DFT results

HSE06 ΔSCF on r²SCAN geometries predicts that a Zn atom (neighbours O at 1.92, 1.97 and 2.00 Å; H at 1.65 Å; nearest metal Zn at 2.78 Å; 1.65 Å from the defect) at an O vacancy holding two H (charge 0; as two H on metals; the missing O was bonded to 1 Ga and 2 Zn; nearest metals Ga at 1.8 Å, Zn at 2.0 Å, Zn at 2.8 Å, In at 2.9 Å and Ga at 3.7 Å) in a-InGaZnO$_4$ (low density, 4.75 g/cc) (remark: not checked against measurements; a learned potential made the glass) has a ΔE$_B$(Zn 2p) with respect to the pristine-film Zn average of 0.16 eV.